Computed values

## germanium (Ge) (Fd$\bar{3}$m), interstitial Frank partial, Burgers vector 1/3⟨111⟩, line along ⟨110⟩, fault plane (111), core structure: 5/7 ring, with every atom fourfold, dipole array with cores 20 Å apart
dielectric-dependent r²SCAN hybrid on r²SCAN geometries results
remark: the same calculation in HSE06 missed its lab check; the cell has little or no gap, so it may not be converged; an electronic state is unsure
topmost filled level measured from the top of the bulk valence band, at a bulk gap of 0.59 eV: 0.08 eV
lowest unoccupied state above the bulk valence band maximum, for a bulk band gap of 0.59 eV: 0.18 eV

## indium(III) nitride (InN) (P6$_{3}$mc), non-dissociated basal ⟨a⟩ screw dislocation, Burgers vector 1/3⟨11-20⟩, line along ⟨11-20⟩, core structure: glide set, reconstructed with a double period, dipole array with cores 17 Å apart
LAK on r²SCAN geometries results
remark: the same calculation in HSE06 missed its lab check; a filled level lies in the conduction band, which a lone core would probably empty
topmost filled level measured from the top of the bulk valence band, at a bulk gap of 0.23 eV: 0.48 eV
lowest unoccupied state above the bulk valence band maximum, for a bulk band gap of 0.23 eV: 0.68 eV